Simulation summary

We ran PBEsol on the band of the O-H stretch of weakly hydrogen-bonded OH bonded to Si (the lower in wavenumber of 2 such; one mode per cell) at the reacting site before the step O-H* + Hf(MeCp)2Me(OMe) → O-Hf(MeCp)2Me* + MeOH on alpha-cristobalite SiO2 (101) surface carrying 4.9 × 10¹⁴ single silanols/cm² (slab model with a cell area of 1.6 nm²) and found that its avg. bond length (stretching bonds) is 0.985 Å.